Simulation summary

- Fe2O(SO4)2·7H2O (P-1): r²SCAN+U+rVV10 B/G 1.85, longitudinal wave speed c_L 4.38 km s⁻¹, transverse acoustic velocity 2.46 km s⁻¹, Debye sound velocity v_D 2.73 km s⁻¹, Θ_D 385 K, κ_ph,min 1.2 W/(m·K)
- BaPtV2O8 (C2/m): r2SCAN density of states effective mass for electrons 3.4 m0, effective conduction band density of states (300 K) 1.6e+20 cm⁻³, ΔE to next CB 0.22 eV, hole mass 2.5 m0, DOS effective mass m*_DOS (holes) 6.2 m0, effective valence band density of states (300 K) 3.9e+20 cm⁻³